Simulation summary

When Ba4Bi3Ga2P3 [Ama2, No. 40] (wavelength: 555, thickness: 200) is calculated with r2SCAN meta-GGA, the yellowness b* is -6, the chroma C* is 6, the share of sunlight that a flat surface absorbs is 61 %, the transmittance of daylight through a film 200 nm thick is 1 %, the width of the hyperbolic range of photon energy is 0.94 eV and the contrast of the reflectance between polarisations at 555 nm is 8 points.